{"formula": "KCl2", "sg": "C2/m", "case": "(010)-oriented surface, 8.6 Å thin film", "xc": "r2SCAN", "calculated direct band gap [eV]": 2.099}